NiAs-type MgTe in P63/mmc, silicon dopant on a tellurium site (Si_Te), 1/24 substitution
functional: r2SCAN+SOC
net spin magnetization integrated over the cell: 1.98 μ_B
highest spin moment of any atom: 0.374 μ_B
largest single-atom μ_orb (magnitude): 0.004 μ_B

Li2TlAsS4 in I-42m, (100) facet, film thickness 9.9 Å
functional: HSE06
calculated direct band gap: 2.957 eV

Ti3Sn in Pm-3m, Na substituting for Sn, 1 in 8
functional: PBEsol
N(E) within ~0.4 eV of E_F: 1.363 states/eV per atom

Ta2TiCr3P3 in Amm2
functional: r2SCAN
compression modulus: 246 GPa

MnNi3S4 in P-43m, arsenic dopant on a sulfur site (As_S), 1/16 substitution
functional: PBEsol
N(E) within ~0.4 eV of E_F: 0.608 states/eV per atom

TlCrOsO6 in P312, (11-20) facet, film thickness 10.2 Å
functional: EV93
electron affinity: 5.22 eV

W2S3Te in C2/m, freestanding sheet, number of layers: 1
functional: r2SCAN-L
CBM effective mass: 0.45 mₑ

VMo4 in C2/m, (100) surface, 18.9 Å film
functional: r2SCAN
work function φ: 4.10 eV

Cu3PS4 in P-43m, neutral phosphorus-on-copper antisite defect (P_Cu), periodic cell with 32 atoms
functional: r2SCAN+rVV10
N(E) within ~0.4 eV of E_F: 0.102 states/eV per atom

Al4NPAs2 in Pmm2, C substituting for N, 1 in 4
functional: HSE06
remark: doubtful: it includes the strain energy of another functional's geometry
substitution energy E_sub: 2.70 eV

VCo3 in Pm-3m, iron dopant on a vanadium site (Fe_V), 1/8 substitution
functional: r2SCAN
remark: doubtful: the cells may be in different spin or electronic states, so their differences needn't come from the stated change
unit cell dimension a: 3.518 Å
doped-site bond distance d_avg, averaged over the 12 nearest neighbours: 2.485 Å
per-atom volume change ΔV/V_0: 3.685 %

WMoS2Se2 in Pmn21, chromium dopant on a tungsten site (Cr_W), 1/4 substitution
functional: HSE06
remark: doubtful: it includes the strain energy of another functional's geometry
substitution energy E_sub: 1.77 eV

Y2AuZn3Ga4 in P-4m2
functional: r2SCAN
N(E) within ~0.4 eV of E_F: 0.297 states/eV per atom

Ca2Al3Si4 in P21, neutral Si interstitial, 36-atom cell
functional: AM05
N(E) within ~0.4 eV of E_F: 0.394 states/eV per atom

BaCa4TeSe4 in C2/m
functional: PBEsol
remark: doubtful
CBM effective mass: 0.38 mₑ

Sc5HfZn6, (010) surface slab, roughly 14 Å in thickness, a {110} face of the cubic parent, outermost scandium substituted with zirconium
functional: HSEsol
N(E) within ~0.2 eV of E_F: 0.678 states/eV per atom